Simulation summary

reaction Ti(CH3CH(CH3)O)4(NH3)* → Ti(CH3CH(CH3)O)3(NH3)* + CH3CH(CH3)O* on N/Ti-terminated TiN(100) / harmonic transition-state theory on rev-vdW-DF2 (remark: this method missed its lab check on barriers) / log10 of the forward rate constant in s⁻¹ (200 °C): 1.8 / log10 of the forward rate constant in s⁻¹ (300 °C): 3.7 / log10 of the forward rate constant in s⁻¹ (400 °C): 5.0
bare CoSi2(111), ending in a Si-Co-Si trilayer, Hf atom (bonded to 4 N, and to 3 Co of the surface) of intact adsorbed Hf(NMe2)4, coverage 0.91 per nm² / r2SCAN ΔSCF on r2SCAN+rVV10 geometries (remark: not checked against measurements; less sure for a transition metal in a compound) / core-level Hf 4f7/2 binding-energy shift (relative to Hf bonded to 4 N in gaseous Hf(NMe2)4, after adding the adsorbate-free surface's work function): 0.90 eV / initial-state part of the Hf 4f7/2 shift (relative to Hf bonded to 4 N in gaseous Hf(NMe2)4, after adding the adsorbate-free surface's work function): 3.36 eV / final-state (screening) part of the Hf 4f7/2 shift (relative to Hf bonded to 4 N in gaseous Hf(NMe2)4, after adding the adsorbate-free surface's work function): -2.46 eV
gaseous NiF(dmamp), name: (1-dimethylamino-2-methyl-2-propoxo)fluoronickel / ωB97M-V//ωB97X-D3(BJ) (remark: not checked against measurements; the double hybrid and the other functionals disagree) / vertical electron affinity: 0.48 eV
m-ZrO$_2$(-111) hydroxylated with 4.5 bridging OH nm⁻², 3-hexyne adsorbed, cell footprint 1.33 nm², gas pressure set to 10 Pa / transition-state theory on ωB97M-V//r2SCAN+rVV10 (remark: not checked against measurements) / log10 of the equilibrium fractional coverage by the intact molecule, ignoring reactions (250 °C): -5.4
single iridium adatom on iridium (111) with germanium on a quarter of the top-layer lattice sites / r2SCAN+rVV10 (remark: the added element's arrangement is assumed) / distance to the nearest Ir atom (at the easiest hop's saddle): 2.40 Å / height above the clean surface's outermost atom (at the easiest hop's saddle): 1.68 Å / Bader charge (at the easiest hop's saddle): -0.15 e / magnitude of its Hirshfeld spin moment (at the easiest hop's saddle): 1.07 μB
reaction Ru(C6H6)(chd)* → Ru(cyclo[CCHCHCHCHCH])(chd)* + H* on Ru(0001) precovered with 3.8 CO per nm², 1.59 nm² cell, chd: 1,3-cyclohexadiene / rev-vdW-DF2 / C-H distance in the transition state (breaking bond): 1.57 Å / magnitude of the transition state's imaginary frequency (rigid slab): 806 cm-1 / net Bader charge on the adsorbate in the transition state: 0.00 e / zero-point correction to the forward barrier: -0.14 eV
orthorhombic F$_3$Y in Pnma, $\mathrm{Ge_{Y}}$, μ$_i$ = μ$_i$(pure element) for every species / r2SCAN with HSE06 band edges (remark: not checked against measurements) / formation energy with Fermi level in mid gap: 9.38 eV / most stable charge with Fermi level in mid gap: -1 e
aqueous cleavage of the Si-Si bond of Si(SiH3)(CH3)(OH)-SiH3 (a cluster model of silicon with carbon) by HF, extra explicit waters: 3, etchant: 1 M, mechanism: associative / DLPNO-CCSD(T)/CBS//B3LYP-D4 plus ωB97M-V/SMD solvation (remark: this method missed its lab check) / Gibbs energy barrier at 25 °C (largest rise from the reactants or any minimum reached first): 96.2 kJ/mol / log10 of the Eyring rate per bond in s⁻¹ (25 °C, 1 mol/L of etchant): -4.1